Task: estimate the PBEsol+D3 result for Br5 N2 P1 (No. 1) (remark: doubtful: it includes the strain energy of another functional's geometry).
Answer: E_form -0.42 eV atom⁻¹

Q: What does PBEsol give for Ge1 O4 Ti1 (No. 5)?
A: The E_form is -2.36 eV atom⁻¹.

Task: estimate the LDA result for Co7 Ta2 (No. 12) (remark: doubtful: it includes the strain energy of another functional's geometry).
Answer: E_form -0.19 eV atom⁻¹

Q: What does HSE06 give for Al1 N2 Nb3 (No. 194)?
A: The E_form is -0.85 eV atom⁻¹.